According to HSE, S<sub>N</sub>–O<sub>N</sub> in boron nitride (F-43m) (charge +1, spin 1/2, about Cs symmetry, nucleus: B with 4 N at 1.55 to 1.58 Å, 2.3 Å from the atom with the most spin, mean of 2 alike) (remark: this charge is never the stable one; in a test radical the isotropic part was over 25% off the all-electron value) has an isotropic component of the boron-11 hyperfine interaction of 13.4 MHz and a b(¹¹B) (A∥ = a + 2b) of -0.96 MHz.